crystal, space group, method, ΔE_f [eV/atom]
SrLaAu2Sb2, P-3m1, PBEsol, -0.92